DFT results

- Sr<sub>2</sub>HfSnO<sub>6</sub> (P2<sub>1</sub>/c, monoclinic), hafnium-site scandium, substituted fraction x = 1/4: hybrid DFT (HSE06) calculated maximum gap around the Fermi energy 5.579 eV, calculated HOMO-LUMO gap 0.000 eV, total spin moment m<sub>s</sub> of the cell 1 Bohr magnetons, maximum atom-resolved spin moment 0.121 Bohr magnetons
- Zr<sub>2</sub>PtS<sub>6</sub> (C2/m, monoclinic): HSE12 calculated VBM–CBM gap 2.26 eV
- CoAuCu<sub>4</sub>Sn<sub>6</sub> (C2/m, monoclinic), (100) face, 18.7 Å thin film: HSE12 average DOS within approximately ±0.2 eV of the Fermi level 0.333 states/eV per atom
- Al<sub>2</sub>C (P-3m1, trigonal), (11-20) face, 7.7 Å thin film: DFT (LDA) work function 4.73 eV
- Nb<sub>4</sub>Al<sub>2</sub>CN (P-3m1, trigonal): DFT (LDA) average DOS within approximately ±0.4 eV of the Fermi level 0.365 states/eV per atom
- MgCd<sub>2</sub>S<sub>2</sub>Te (P3m1, trigonal), (11-20) face, 10.6 Å thin film: hybrid DFT (HSE06) surface energy per unit area 0.28 J m⁻²
- TaPd<sub>6</sub>Al (P4/mmm, tetragonal), neutral tantalum vacancy defect, supercell of 32 atoms: SOGGA11 average DOS within approximately ±0.4 eV of the Fermi level 0.610 states/eV per atom
- FePt<sub>4</sub>Pd (P4/mmm, tetragonal), (110) face, 3.9 Å thin film: HISS work function 5.30 eV